Within r2SCAN, KNaSO₄ [No. 164] is found to have a m_e* of 0.54 m_0. ZnCr₂SnO₆ [No. 146] was studied in r2SCAN+U shifted to the HSE06 gap, where its ordinary refractive index at 589 nm equals 2.15 and its n (E ∥ c, λ = 589 nm) equals 2.14. Li₃DySb₂ [No. 164] was studied in r2SCAN, where its N(E_F) including spin-orbit coupling equals 0.02 per eV per atom. Within r2SCAN, AgAlO2 [Pna21] is found to have a VB1–VB2 splitting of 0.00 eV. Within r2SCAN, CoP₄ [No. 14] is found to have a magnetization M of 0.00 μB/atom. Within r2SCAN+U, Mn3Cr3Nb2O16 [P1] is found to have a magnetization M of 0.71 μB/atom. ordered Hf₃In₀.₂₅Al₀.₇₅ [No. 123] was studied in r2SCAN, where its interband imaginary permittivity ε″ at 3 eV equals 16 and its interband imaginary permittivity ε″ at 5 eV equals 7.0. Within r2SCAN, ordered TaGa₁.₅Al₁.₅ [No. 115] is found to have an interband imaginary permittivity ε″ at 3 eV of 29 and an interband imaginary permittivity ε″ at 5 eV of 17. ScPd₂Ga₂Sn [No. 164] was studied in r2SCAN, where its 3d-projected electron count per Sc site in the occupied bands equals 2.0, its E_F-referenced center of mass of the occupied Sc 3d partial DOS equals -2.34 eV, its 4d-projected electron count per Pd site in the occupied bands equals 9.3, its E_F-referenced center of mass of the occupied Pd 4d partial DOS equals -3.55 eV, its 4s-projected electron count per Ga site in the occupied bands equals 1.2 and its E_F-referenced center of mass of the occupied Ga 4s partial DOS equals -6.71 eV. SrSiAs₂ [No. 15] was studied in r2SCAN+rVV10, where its electron effective mass along a equals 0.31 m_0, its electron effective mass along b equals 0.34 m_0 and its m_e* (⊥ ab) equals 0.99 m_0. Within r2SCAN+U+rVV10, CsMnI₃ [No. 194] is found to have a bulk modulus K of 16 GPa. Within r2SCAN+rVV10, ordered FrBr₀.₄Cl₀.₆ [No. 12] is found to have an E_above_hull of 81 meV per atom, a theoretical density of 4.95 g cm⁻³ and a heat of formation with spin-orbit effects included of -2.077 eV atom⁻¹.